When InAlSb2 in P3m1 (+1% biaxial strain in the (0001) plane) is calculated with HSE06, the calculated lowest direct bandgap is 0.961 eV.
When TaWSe2Te2 in P-6m2 is calculated with LDA (VWN), the mean density of states in a window of roughly ±0.2 eV centred on EF is 0.830 states/eV per atom.
When BaSrZr₂O₆ in #123 (biaxial ε∥ = +1.2%, (001) plane) is calculated with r²SCAN, the out-of-plane strain normal to (001) is -0.567 %.
When GeZrO₃ in #38 is calculated with PBEsol (remark: doubtful: it includes the strain energy of another functional's geometry), the E_f is -2.39 eV per atom.
When Au4Cu5Sn3 in P3m1 is calculated with LDA, the E_f is 0.05 eV per atom.
We ran SevenNet-l3i5 (machine-learned potential) on NbPO₅ (niobium oxyphosphate) in #9 (remark: doubtful: the cell's symmetry or starting geometry may have kept it from a lower structure) and found that its E_f is -2.09 eV per atom.
When NaCl-type calcium selenide is calculated with MACE-MPA-0+D3(BJ) (machine-learned potential), the cell volume per atom is 25.6 Å3/atom.
We ran PET-OMat-S (machine-learned potential) on ZrMoN₂ in #156 and found that its cell volume per atom is 11.3 Å3/atom.
When AlNO₄ in #186 is calculated with PBE, the cell volume per atom is 15.0 Å3/atom.
We ran PBE on SrIn₂ in #194 (ε_[1-100] = +1%, uniaxial) and found that its cell volume per atom is 30.7 Å3/atom.
When MgCdH3F in Amm2 is calculated with PET-MAD-S 1.6 (machine-learned potential), the E_f is -0.80 eV per atom.
We ran PBEsol on TiMoC2 in R-3m and found that its crystal density is 6.988 g/cm^3, its average nearest-neighbor distance ⟨dNN⟩ is 2.147 angstrom, its lattice parameter along the a axis is 3.033 angstrom, its lattice constant c is 15.02 angstrom and its mean distance between the titanium site and the 6 closest atoms is 2.142 angstrom.
When pyrochlore Hg₂Ta₂O₇ is calculated with LDA (VWN), the electron band mass is 0.20 m₀.
When HfTaGe₂Si₂ in #5 is calculated with SevenNet-0 (machine-learned potential), the G_VRH is 53.66 GPa, the Hill Young's modulus EH is 143.5 GPa, the Poisson's ratio from the Hill-averaged bulk and shear moduli is 0.337, the longitudinal sound velocity vl (polycrystalline) is 4.776 km/s, the polycrystalline shear wave velocity is 2.369 km/s and the θD from elastic constants is 312.6 K.
When ScInAl2O6 in R32 (R32 order with 0% unlike pairs) is calculated with PBEsol, the energy difference ΔE with respect to the R3 ordered configuration is 2.181 meV atom⁻¹.
We ran PBE on MgGeSn₂N₄ in #5 (+4.5% [001]/[010] shear strain) (remark: doubtful) and found that its minimum first-shell coordination distance d_min of Ge is 1.901 angstrom and its longest Ge bond length in the first coordination shell is 2.251 angstrom.
When Sr2HfTiO6 in Amm2 is calculated with MACE-MPA-0+D3(BJ) (machine-learned potential), the wavenumber of the lowest-lying optical phonon at the Brillouin zone centre (negative if imaginary) is 73.78 cm-1.
We ran PBEsol0 on Ga₃PSb₂ in #156 (under 1.5 GPa) (remark: doubtful: the step to a band edge, which was taken from another method's bands, may not hold here) and found that its calculated band gap is 0.27 eV.
When Zn₂GeSiN₄ in #7 (ε_[001] = +1.2%, uniaxial) is calculated with PET-MAD-S 1.6 (machine-learned potential), the cell volume per atom is 10.9 Å3/atom.
When HfAl₂ in #227 is calculated with PET-OMat-S (machine-learned potential), the wavenumber of the lowest-lying optical phonon at the Brillouin zone centre (negative if imaginary) is 109.5 cm-1.
When NiAuSi₄ in #123 (under 6 GPa) is calculated with PBE, the lattice parameter along the a axis is 3.840 angstrom, the lattice constant c is 6.161 angstrom, the crystal density is 6.727 g/cm^3, the average nearest-neighbor distance ⟨dNN⟩ is 2.389 angstrom, the minimum first-shell coordination distance d_min of Au is 2.581 angstrom and the longest Au bond length in the first coordination shell is 2.581 angstrom.
When RbNbF₃ in #221 is calculated with CHGNet 0.3.0 (machine-learned potential), the cell volume per atom is 17.5 Å3/atom.
When Ga2PCl in P-6m2 is calculated with rev-vdW-DF2, the E_f is -0.32 eV per atom.
When BeHgZn₂Te₄ in #115 (Pmm2 site ordering, fraction of unlike pairs = 57%) is calculated with PBE, the cell volume per atom is 30.3 Å3/atom.